Computed values

With HISS, we obtain for the (100) Sr4CaS5 surface (I4/mmm, tetragonal) (slab thickness = 8.4 Å) a calculated direct gap E_g,dir of 3.458 eV.
With HSE06 hybrid DFT, we obtain for TiMnRhGe (F-43m, cubic) a calculated direct gap E_g,dir of 1.530 eV and a hole eff. mass (directional harmonic avg.) of 0.358 m_e.